Calculated properties

According to LAK on r2SCAN geometries, an O atom (bonded to 2 In and 1 Ga; 2.78 Å from the defect) at an O vacancy holding one H (charge -1; as H on metal; the missing O was bonded to 2 In and 1 Ga; nearest metals Ga at 1.6 Å, In at 2.4 Å, In at 2.5 Å, Ga at 3.2 Å and Ga at 3.4 Å) in non-crystalline In-Ga oxide of metal composition In:Ga = 1:2 (remark: such values missed their lab check; a learned potential made the glass; metals trap two of the electrons, and in HSE06 such forms are almost never as stable as charge +1; includes a lasting rearrangement of the glass) has a C_Q(¹⁷O) of 5.09 MHz.

At the PW6B95-D3(BJ)//ωB97X-D3(BJ) level, the gas-phase reaction Nb(N(CH3)2)5 + HCl → Nb(N(CH3)2)4Cl + HN(CH3)2 (remark: the same calculation in ωB97M-V missed its lab check on transition metals' reaction enthalpies) shows a ΔH_rxn at 298 K of -97.8 kJ/mol.

At the DFT-r2SCAN level, interstitial boron at the coincidence interface joining the (110) face of tetragonal WSi2 to the tantalum-terminated (0001) face of TaN in the WC structure (one solute atom per 0.71 nm², matched at 4:9 surface cells, rotated by 0.2°, TaN strained by 3.1% and 2.3%) (remark: not checked against measurements; an idealized interface, with no sites tried inside the TaN; the host has moments that may be an artifact; the conductor would break within itself first) shows a ΔEFS of an interstitial solute, bulk WSi2 site to WSi2 fracture surface (negative if bound) of -2.47 eV.

At the DFT (LDA) level, a bilayer of H-WSeTe (Se-W-Te from the bottom) sliding from AbA BaB to AbA CbC stacking (sites lettered from the bottom, anions in capitals) (remark: not checked against measurements) shows a lattice constant set equal to that of the freestanding monolayer of 3.363 Å, a change in electrostatic potential difference across the slab (vacuum above minus vacuum below) of -53.1 mV, a magnitude of ΔP_2D/2 on switching (out-of-plane dipole per unit area) of 0.235 pC/m, a barrier height ΔE for sliding out of the AbA BaB registry of 50.55 meV per unit cell, a sliding barrier per unit area Eb/A from AbA BaB stacking of 5.162 meV Å⁻² and an activation barrier Ea along the sliding path from AbA CbC stacking of 1.27 meV per unit cell.

At the PBEsol on HSE06 geometries level, Ir on Ti's site in tetragonal SrTiO3 (space group I4/mcm) (charge +1, spin 1, about C1 symmetry, nucleus: O with 1 Ir at 1.96 Å, 1 Ti at 2.00 Å and 2 Sr at 2.65 to 2.75 Å, 1.96 Å from the atom with the most spin, mean of 2 alike) (remark: some of the distortion may be the host's own) shows a ¹⁷O Fermi contact term of -0.94 MHz, a ¹⁷O anisotropic HFCC A_aniso (A∥ = A_iso + 2A_aniso) of -5.51 MHz, an e²qQ/h for ¹⁷O of -5.50 MHz and a Voronoi spin population of the atom of 0.075 electrons.

According to r2SCAN on HSE06 geometries, aluminum-site chromium in corundum (alumina) (charge +1, spin 1, about C1 symmetry, nucleus: Cr with 6 O at 1.84 to 1.96 Å, part of the defect and with the most spin) (remark: not checked against measurements) has a CQ(⁵³Cr) of -34.0 MHz.

At the rev-vdW-DF2 level, a single Ru adatom on bare rutile TiO2(110) (remark: the same calculation in r2SCAN+rVV10 missed its lab check on metal adatoms; the adatom is metastable, as it's lower once it enters or rearranges the surface; depends on the slab's thickness) shows a ΔE_ads from the free atom (negative = exothermic) of -3.085 eV.

At the level of a mean-field microkinetic model on RPBE//rev-vdW-DF2 (worse than guessing on published processes), NiSi thermal ALD with alternating Ni(PF3)4 and SiH4 pulses, Ni(PF3)4 first, on NiSi(111) with mixed Ni–Si termination (doses: 10 Pa for 2 s then 100 Pa for 10 s, with 5 s purges) (remark: this model missed its lab check; no growth of NiSi; that may be false, as this functional puts deposition too far uphill) shows a net Ni gain per ALD cycle at a substrate temperature of 300 °C of 0.00 atoms/nm² and a net Si gain per ALD cycle at a substrate temperature of 300 °C of 0.044 atoms/nm².

According to rev-vdW-DF2, the reaction Hf(CH3)Cp2* → HfCp2* + CH3* on Si-terminated HfSi(210) (axes b < c < a) (remark: this method missed its lab check) has an ETS − EIS, with the adsorbed reactant as initial state of 1.03 eV.

According to r2SCAN with HSE06 band edges, zinc-site indium in orthorhombic MgZnO2 (space group Pmc21, #26) (an ordered alloy) (remark: a further charge may be stable; this method missed its lab check) has a most positive stable charge of 1 e and a lowest stable defect charge state of 0.00 e.

According to DFT-r2SCAN, a primary knock-on molybdenum atom in molybdenum disulfide (2H polytype, bonded to 6 S, 150-atom cell at 0 K, at r2SCAN+rVV10's lattice, kicked along [-1 0.52 0.48 0.11], 36° from pointing at a bonded neighbour, on a line that passes 0.9 Å from the Mo atom 3.0 Å ahead, one trajectory after a recoil of 32.6 eV) (remark: not checked against measurements) has a maximum potential energy along the trajectory relative to the perfect crystal of 24.27 eV.

According to transition-state theory on PBEsol with r2SCAN+rVV10's prefactor, a single Ag adatom at a B step (with a triangular microfacet) of Zn(0001) (remark: the same calculation in r2SCAN+rVV10 missed its lab check on barriers; the prefactor is assumed, and may be tenfold off; only a scale, as the barrier is under 3 kT) has a step-edge exchange rate per path for adatom descent at 25 °C of 1.1e+12 s⁻¹, a step-edge exchange rate per path for adatom descent at 100 °C of 1.1e+12 s⁻¹, a step-edge exchange rate per path for adatom descent at 250 °C of 1.1e+12 s⁻¹ and a step-edge exchange rate per path for adatom descent at 400 °C of 1.2e+12 s⁻¹.

At the ωB97M-V/SMD//B3LYP-D4 level, the aqueous cleavage of the W-O bond of WO2(OH)-OWO2OH (a cluster model of WO3) by HF2⁻ (1 further explicit water, etchant at 1 mol/L, a path on which the metal first binds the new group) (remark: this method missed its lab check; the metal has fewer neighbors than in many solids, so may react far more easily than its film; the metal may hold too few waters; with so few waters the barrier may be far off; ωB97M-V's barriers on metals are below measured ones; forms with a further bridge, which can be much lower, were left out) shows an activation free energy at 25 °C (largest rise from the reactants or any earlier minimum) of 38.4 kJ/mol and a per-bond log10 TST rate (rate in s⁻¹) for 1 M etchant at T = 25 °C of 6.1.

At the PBEsol on HSE06 geometries level, silicon-site manganese in orthorhombic disilicon dinitride oxide (space group Cmc21, #36) (charge -1, spin 2, about C1 symmetry, nucleus: Si with 1 O at 1.64 Å and 3 N at 1.68 to 1.74 Å, 3.0 Å from the atom with the most spin) (remark: the isotropic part lacks core polarization) shows an isotropic HFCC of ²⁹Si of -5.10 MHz and an anisotropic part b of the silicon-29 hyperfine interaction (where A∥ = a + 2b) of -0.57 MHz.

At the r2SCAN+rVV10 level, MoCl5 on hydroxylated hexagonal La2O3(0001) at 10.0 OH nm⁻² (coverage 0.83 per nm², intact) (remark: one of several forms of this termination; the surface is metastable, as it has a lower form; a bond of the surface opens) shows a Bader charge on the adsorbate (net, positive for electron loss) of -0.67 e, an adsorption-induced change in vacuum level, ΔE_vac of 2.24 eV and a modulus of the adsorbate's Hirshfeld-projected spin magnetic moment of 1.04 μ_B.

At the r2SCAN+rVV10 level, bilayer MoSSe along the AbA BcB → AbA CaC sliding path (bottom layer Se-Mo-S, top layer S-Mo-Se, read upward) (at -4% biaxial strain, sites lettered from the bottom, anions in capitals) (remark: not checked against measurements) shows an area-normalised energy barrier to interlayer sliding of 1.621 meV Å⁻², a theoretical shear strength for interlayer slip of 457 MPa, a single-layer 2D elastic constant C11 of 176.9 N/m and a single-layer 2D elastic constant C12 of 38.7 N/m.

At the harmonic transition-state theory on rev-vdW-DF2 level, the reaction H2* → 2 H* on Al-terminated Al3Ta(110) precovered with 17.2 Al per nm² (1.4 nm² cell) (remark: this method missed its lab check on clean surfaces' barriers) shows a log10 of the backward rate constant in site⁻¹ s⁻¹ at 300 °C and unit coverages of 4.8 and a log10 of the reactive uptake coefficient per gas-surface collision at T = 300 °C of -10.3.

According to HSE06 ΔSCF on r2SCAN+rVV10 geometries, an N atom (in C6H18N3Ti; bonded to 2 C and Ti, and to Zr of the surface; one of 2 alike) of the adsorbed product of the step O-H* + Ti(NMe2)4 → O-Ti(NMe2)3* + HNMe2 on hydroxylated m-ZrO2(-111) at a bridging OH coverage of 4.5 nm⁻² (coverage 0.75 per nm²) (remark: not checked against measurements; the product may have lower forms) has a N 1s core-electron binding energy shift ΔCEBE relative to N with 2 C and Ti as bonded neighbours in Ti(NMe2)4 vapour of -0.25 eV.

According to r2SCAN+rVV10, the reaction Zr-O + HBr → Zr-Br + H-O of one molecule with one Zr-O bond in amorphous Zr2Al2O7 (at one 2.03 Å bond picked for a low transition state, with the attacked Zr bonded to 7 O, and the leaving O to 1 Al and 2 Zr at angles of 104° and 129° to the bond) (remark: a learned potential made the glass; the molecule falls apart with no barrier; the attacked bond doesn't fully break) has a calculated cell bandgap at the Γ point after the reaction of 3.73 eV.

At the DFT-r2SCAN level, tin-site vanadium in rutile tin dioxide (net spin 1 μB at charge 0 and 2 μB at charge -1) (remark: one charge would lose its carrier to a band; from an extrapolated curve; such values missed their lab check) shows a reorganization energy in charge state -1, from the optimized geometry of charge state 0 of 0.60 eV and a Huang–Rhys factor in charge state -1, starting from the geometry of charge state 0 of 8.5.

At the ωB97M-V/C-PCM//B3LYP-D4 level, GeH3-SiH3 + NH4⁺/F⁻ (aqueous Ge–Si cleavage, SiGe cluster model) (3 further explicit waters, etchant at 1 mol/L, its parts already together, direct path with no adduct) (remark: this method missed its lab check; rough, as its top isn't a saddle; ωB97M-V's barriers for Ge and SiGe are far above those from measured etch rates) shows an activation free energy at 25 °C (largest rise from the reactants or any earlier minimum) of 173.5 kJ/mol and a log₁₀(k_TST/s⁻¹) per bond (25 °C, [preassociated etchant] = 1 M) of -17.6.

At the r2SCAN+rVV10 level, 5-atom Fe cluster on α-SiO2(101) (cristobalite) with a surface F density of 4.9 nm⁻² (lowest form found, unreacted with the surface) (remark: this method missed its lab check; rests on an intact structure that is metastable against reacting with the surface) shows a binding energy per atom relative to isolated adatoms (positive = bound) of 2.18 eV, an E_(N−1) + E1 − EN (adsorbed clusters and isolated adatom) of 3.14 eV, an E_form per atom (vs. bulk metal) of 2.52 eV, a binding energy per atom relative to free atoms (positive = bound) of 2.37 eV and a fragmentation energy into adsorbed clusters of 3 and 2 atoms of 3.97 eV.

At the RPBE//rev-vdW-DF2 level, CHOH adsorbed on Mo(321) with an Cl precoverage of 7.2 nm⁻² (1.11 nm² cell) (remark: the same calculation in rev-vdW-DF2 missed its lab check on clean surfaces) shows a formation energy referenced to gas-phase CH4, H2O and H2 of 2.20 eV and a coverage-induced change in adsorption energy from the clean surface (positive if weaker) of 0.47 eV.

According to transition-state theory with Eckart tunneling on PW6B95-D3(BJ)//ωB97X-D3(BJ), the gas-phase formation of Re(SiCl3)Cl4 and HCl from ReCl5 and SiHCl3 by silylation (remark: not checked against measurements; strong spin-orbit coupling is left out) has a log10(k∞/cm³ molecule⁻¹ s⁻¹) at 100 °C of -30.9, a log10(k∞/cm³ molecule⁻¹ s⁻¹) at 200 °C of -27.5, a log10(k∞/cm³ molecule⁻¹ s⁻¹) at 300 °C of -25.2 and a log10(k∞/cm³ molecule⁻¹ s⁻¹) at 400 °C of -23.6.

At the r2SCAN ΔSCF on r2SCAN+rVV10 geometries level, a C atom (in CH3Al; bonded to 3 H and Al) of the adsorbed product of the step O-H* + O-AlMe2* → (O)2AlMe* + CH4 (earlier: AlMe3 monomer binds at O-H and loses Me as CH4) on amorphous Ta2O5 with 4.7 OH per nm² (coverage 0.79 per nm²) (remark: not checked against measurements; one small patch, and a learned potential made the glass; the surface is metastable, as it has a lower form; the product may have lower forms) shows a C 1s core-level shift with respect to C bound to 3 H and Al in gaseous TMA of -1.26 eV, an initial-state C 1s CLS (ref.: C bonded to 3 H and Al in gas-phase TMA, AlMe3) of -0.25 eV and a final-state part of the C 1s binding-energy shift vs. C bonded to 3 H and Al in gas-phase TMA of -1.01 eV.

According to PBE0-D3(BJ)/SMD//B3LYP-D4, the aqueous-phase hydrolysis of the Si-O linkage by water in the Si(OSiH3)F2-OSiH3 cluster representing SiO2 (2 further explicit waters, in pure water, associative path) (remark: this method missed its lab check) has a relative Gibbs energy of the pre-reactive complex (25 °C, separated reactants as zero) of 31.5 kJ/mol, a relative Gibbs energy of TS1 (Si-O formation, 25 °C, separated reactants taken as zero) of 45.9 kJ/mol, a free energy of intermediate 1 (adduct) at 25 °C with respect to the separated reactants of 26.9 kJ/mol, a Gibbs free energy of the second transition state (H transfer) relative to the separated reactants at 25 °C of 58.1 kJ/mol, a Gibbs free energy of the second intermediate (adduct) relative to the separated reactants at 25 °C of 37.5 kJ/mol and a Gibbs free energy change for forming the third intermediate (adduct) from the isolated reactants at 25 °C of 45.6 kJ/mol.

At the RPBE//r2SCAN+rVV10 level, the reaction O-H* + SiH3(NiPr2) → O-SiH3* + HNiPr2 (first ligand exchange) on hydroxylated w-ZnO(10-10) (3.0 terminal OH, 3.0 bridging OH and 3.0 H2O per nm²) (1.34 nm² cell) (remark: r2SCAN+rVV10 missed its lab check on barriers; a higher saddle may lie on the way; a lower path may exist; the path ends above the lowest product, and the step's own rise may be far lower; the saddle covers only a later part of the step; the saddle may be that of another motion) shows an energetic span of the reaction path, desorption included (largest rise from any state to a later one) of 0.86 eV.

According to RPBE//r2SCAN+rVV10, the reaction C2H5* + H* → C2H6(g) (recombinative desorption) at an adatom and the nearest rest atom (N-C2H5 and In-H) on (0001)-oriented InN with a surface that is 2×2 reconstructed with N adatoms and otherwise covered by adsorbed hydrogen (1.30 nm² cell) (remark: not checked against measurements) has a pre-desorption reaction energy (to adsorbed products) of 1.11 eV.

At the HSE06 ΔSCF on r2SCAN+rVV10 geometries level, a C atom (in C6H14O3V; bonded to H, O and 2 C; one of 2 alike) of the adsorbed product of the step Si-H* + VO(OiPr)3 → Si-VO(OiPr)2* + iPrOH on hydrogen-passivated Si(100)-2×1 surface with a single H on every dimer atom (coverage 0.85 per nm²) (remark: not checked against measurements; the product may have lower forms) shows a core-level C 1s binding-energy shift (relative to C bonded to H, O and 2 C in gaseous VO(OiPr)3) of -0.77 eV.

At the TASK level, an O vacancy near the interface of SiO2 on Si0.75Ge0.25(001) strained to Si (5.6 Å into the amorphous SiO2 from interface 1) (remark: one site in one model; shallow levels aren't counted) shows a thermodynamically stable charge state for all Fermi levels in the Si0.75Ge0.25 gap of 0.00 e.

According to DFT-r2SCAN, a Zn atom (neighbours O at 1.95, 1.98 and 2.08 Å; H at 1.76 Å; nearest metal Zn at 2.82 Å; 1.76 Å from the defect) at an O vacancy holding one H (charge 0; as H on metal; the missing O was bonded to 1 Ga and 3 Zn; nearest metals Zn at 1.8 Å, Zn at 2.0 Å, Ga at 2.2 Å, Zn at 2.5 Å and Zn at 3.2 Å) in amorphous In-Ga-Zn oxide (In:Ga:Zn = 1:3:6) (remark: not checked against measurements; a learned potential made the glass; the isotropic part lacks core polarization; this form is never the stable one in HSE06) has a ⁶⁷Zn isotropic hyperfine parameter A_iso of 20.9 MHz, a smallest-magnitude principal value of the ⁶⁷Zn hyperfine tensor of 18.9 MHz, an intermediate-magnitude principal value of the ⁶⁷Zn hyperfine tensor of 19.5 MHz and a ⁶⁷Zn hyperfine tensor eigenvalue of greatest magnitude of 24.4 MHz.

At the DD-RSH-CAM level, gallium-site palladium in tetragonal GaAlSb2 (space group P-4m2, #115) (an ordered alloy) (remark: spin-orbit coupling matters here, and is left out; may be too deep; less sure for a partly filled d or f shell; a lower state may be missing) shows an E(0/-) - E_VBM of 0.45 eV, an E_CBM - E(0/-) of 0.71 eV, an E(-/2-) - E_VBM of 0.82 eV and an E_CBM - E(-/2-) of 0.34 eV.